Calculated properties

formula	space group	case	theory	remark	γ_surf [J m⁻²]
Ti3Ag(111) slab	Pm-3m, no. 221	7.0 Å thin film	DFT-LDA	doubtful: it includes the strain energy of another functional's geometry	2.02
breithauptite (NiSb)	P63/mmc	(11-20) surface, 7.8 Å film	GGA-PBEsol	-	1.13
CaCuP(11-20) slab	P63/mmc, no. 194	8.0 Å thin film	PET-OMat-S (machine-learned potential)	-	1.10
zinc-blende niobium mononitride(110) slab	-	10.1 Å thin film	r²SCAN	-	0.98
Mn3Ir(0001) slab	P63/mmc, no. 194	4.0 Å thin film	DFT-LDA	doubtful: it includes the strain energy of another functional's geometry	3.44
GeSi2C2Sn	Cm	(010) surface, 7.0 Å film	GGA-PBEsol	doubtful: it includes the strain energy of another functional's geometry	1.41
Ti2CN(11-20) slab	R-3m, no. 166	4.5 Å thin film	GGA-PBE	-	3.28
ScB12 (scandium dodecaboride)	Fm-3m, no. 225	(001) face, 7.4 Å thin film	optB88-vdW	doubtful: it includes the strain energy of another functional's geometry	4.13